First-principles data

r²SCAN + SOC predicts that Ta3FeN [Cmcm] has a magnetic anisotropy constant of 1.19 MJ/m³ and a magnetic anisotropy energy of 0.51 meV per magnetic atom. r2SCAN predicts that Nb2Rh9Cu [P4/mmm] has a formation energy of -0.36 eV/atom.